compound & space group & theory & result \\
\hline
titanium bismuth nitride (Ti$_{4}$Bi$_{2}$N) & I4/mmm & r²SCAN & max. atomic-sphere spin moment m$_{s}$ 0.72 μB; energy difference E$_{non}$-AM − E$_{AM}$ between the most stable non-altermagnetic and altermagnetic orders -6.0 meV per magnetic atom \\
SrFeRhO6 & P312 & r2SCAN+U & max. atomic-sphere spin moment m$_{s}$ 2.72 μB \\
Mn-Cu-Ga compound MnCuGa & P6$_{3}$/mmc & r²SCAN & max. atomic-sphere spin moment m$_{s}$ 3.85 μB; energy difference E$_{non}$-AM − E$_{AM}$ between the most stable non-altermagnetic and altermagnetic orders -52 meV per magnetic atom \\
zinc iron tin oxide (ZnFeSnO$_{4}$) & P4$_{1}$22 & r2SCAN+U & max. atomic-sphere spin moment m$_{s}$ 3.46 μB; energy difference E$_{non}$-AM − E$_{AM}$ between the most stable non-altermagnetic and altermagnetic orders -1.5 meV per magnetic atom \\
Sc6MnPt5 & Immm & r²SCAN & max. atomic-sphere spin moment m$_{s}$ 4.14 μB \\
Co-Ga-Al compound Co$_{2}$GaAl & Fm$\bar{3}$m & r²SCAN & max. atomic-sphere spin moment m$_{s}$ 0.70 μB \\
Ni-Pt-Cu compound NiPt$_{9}$Cu$_{2}$ & P4/mmm & r²SCAN & max. atomic-sphere spin moment m$_{s}$ 1.08 μB \\
palladium vanadium oxide (PdVO$_{4}$) & I4$_{1}$md & r²SCAN & max. atomic-sphere spin moment m$_{s}$ 0.64 μB; energy difference E$_{non}$-AM − E$_{AM}$ between the most stable non-altermagnetic and altermagnetic orders -23 meV per magnetic atom \\
silver nickel gold fluoride (AgNiAuF$_{6}$) & P$\bar{3}$1c & r2SCAN+U & max. atomic-sphere spin moment m$_{s}$ 1.75 μB \\
nickel chromium selenide (NiCr$_{2}$Se$_{4}$) & C2/m & r²SCAN & max. atomic-sphere spin moment m$_{s}$ 2.81 μB \\
strontium manganese oxide (Sr$_{6}$Mn$_{5}$O$_{15}$) & R32 & r2SCAN+U & max. atomic-sphere spin moment m$_{s}$ 4.14 μB \\
Hf-Mn-Pt compound HfMn$_{2}$Pt$_{8}$ & C2/m & r²SCAN & max. atomic-sphere spin moment m$_{s}$ 4.03 μB \\
Zr3Co4Ga2 & C2/m & r²SCAN & max. atomic-sphere spin moment m$_{s}$ 1.15 μB \\
Ce-Zn-In compound CeZnIn & P6$_{3}$/mmc & r²SCAN & max. atomic-sphere spin moment m$_{s}$ 1.13 μB \\
Y-Al compound Y$_{13}$Al$_{2}$ & P$\bar{1}$ & r²SCAN & max. atomic-sphere spin moment m$_{s}$ 0.20 μB \\
AsMgO$_{6}$Rh & P$\bar{3}$1c & r²SCAN & max. atomic-sphere spin moment m$_{s}$ 0.73 μB \\
Co-Ni-Zn-Ga compound CoNiZnGa & F$\bar{4}$3m & r²SCAN & max. atomic-sphere spin moment m$_{s}$ 1.31 μB \\
magnesium cobalt aluminum oxide (Mg$_{14}$CoAlO$_{16}$) & Pmmm & r2SCAN+U & max. atomic-sphere spin moment m$_{s}$ 1.79 μB \\
calcium manganese zinc phosphide (CaMnZnP) & P4/nmm & r²SCAN & max. atomic-sphere spin moment m$_{s}$ 3.41 μB \\
strontium scandium tungsten oxide (Sr$_{2}$ScWO$_{6}$) & P$\bar{1}$ & r2SCAN+U & max. atomic-sphere spin moment m$_{s}$ 0.41 μB \\
Br$_{8}$I$_{2}$RbU & P$\bar{1}$ & r2SCAN+rVV10 & max. atomic-sphere spin moment m$_{s}$ 1.20 μB \\
La-Co compound La$_{5}$Co & C2/m & r²SCAN & max. atomic-sphere spin moment m$_{s}$ 0.20 μB \\
strontium magnesium manganese hydride SrMg₂MnH₈ & P-3m1 & r²SCAN & max. atomic-sphere spin moment m$_{s}$ 0.75 μB \\
B$_{2}$CCo$_{2}$Y & I4/mmm & r²SCAN & max. atomic-sphere spin moment m$_{s}$ 1.02 μB \\
gadolinium bismuth oxide (GdBiO$_{3}$) & R$\bar{3}$ & r²SCAN & max. atomic-sphere spin moment m$_{s}$ 6.85 μB \\
Nb2Mn3Pt & R-3m & r²SCAN & max. atomic-sphere spin moment m$_{s}$ 3.27 μB \\
Mn-Pt-Cu compound Mn$_{5}$Pt$_{6}$Cu & Immm & r²SCAN & max. atomic-sphere spin moment m$_{s}$ 4.04 μB \\
manganese rhodium sulfide (Mn$_{2}$RhS$_{4}$) & Imma & r²SCAN & max. atomic-sphere spin moment m$_{s}$ 4.02 μB; average spin splitting within 1 eV below the valence band maximum 0.047 eV; average spin splitting within 1 eV above the conduction band minimum 0.052 eV; maximal spin polarization P of the charge current 25 %; energy difference E$_{non}$-AM − E$_{AM}$ between the most stable non-altermagnetic and altermagnetic orders 7.7 meV per magnetic atom \\
NiAu2F8 & C2 & r2SCAN+U+rVV10 & max. atomic-sphere spin moment m$_{s}$ 1.74 μB \\
barium manganese sulfide (Ba$_{3}$MnS$_{5}$) & I4/mcm & r2SCAN+rVV10 & max. atomic-sphere spin moment m$_{s}$ 2.69 μB \\
strontium nickel iridium oxide (Sr$_{2}$NiIrO$_{6}$) & P2$_{1}$/c & r2SCAN+U & max. atomic-sphere spin moment m$_{s}$ 1.71 μB; energy difference E$_{non}$-AM − E$_{AM}$ between the most stable non-altermagnetic and altermagnetic orders -6.4 meV per magnetic atom \\
lithium cerium bromide (LiCe$_{2}$Br$_{8}$) & C2/m & r2SCAN+rVV10 & max. atomic-sphere spin moment m$_{s}$ 0.56 μB \\